Computed values

- gaseous SnH(NH2), name: amidohydridotin: ωB97M-V//ωB97X-D3(BJ) Sn 5p component of the MO hosting the attached electron after geometry relaxation of the anion 91 %, N 2p component of the MO hosting the attached electron after geometry relaxation of the anion 6 %, excess-electron orbital RMS radius (optimised anion) 2.3 angstrom
- gaseous SnMe(NMe2)3, name: tris(dimethylamido)(methyl)tin: ωB97M-V//ωB97X-D3(BJ) Sn 5p component of the MO hosting the attached electron after geometry relaxation of the anion 34 %, N 2p component of the MO hosting the attached electron after geometry relaxation of the anion 27 %, Sn 5s component of the MO hosting the attached electron after geometry relaxation of the anion 18 %, H 1s component of the MO hosting the attached electron after geometry relaxation of the anion 6 %, C 2p component of the MO hosting the attached electron after geometry relaxation of the anion 5 %, N 2s component of the MO hosting the attached electron after geometry relaxation of the anion 4 %
- gaseous SnHF, name: fluorohydridotin: ωB97M-V//ωB97X-D3(BJ) Sn 5p component of the MO hosting the attached electron after geometry relaxation of the anion 95 %, excess-electron orbital RMS radius (optimised anion) 2.2 angstrom
- gaseous Sn(OH)2, name: dihydroxotin: ωB97M-V//ωB97X-D3(BJ) Sn 5p component of the MO hosting the attached electron after geometry relaxation of the anion 90 %, O 2p component of the MO hosting the attached electron after geometry relaxation of the anion 7 %, excess-electron orbital RMS radius (optimised anion) 2.2 angstrom
- gaseous SnH2Cl2, name: dichlorodihydridotin: ωB97M-V//ωB97X-D3(BJ) Sn 5p component of the MO hosting the attached electron after geometry relaxation of the anion 41 %, Cl 3p component of the MO hosting the attached electron after geometry relaxation of the anion 29 %, Sn 5s component of the MO hosting the attached electron after geometry relaxation of the anion 21 %, H 1s component of the MO hosting the attached electron after geometry relaxation of the anion 6 %, excess-electron orbital RMS radius (optimised anion) 2.1 angstrom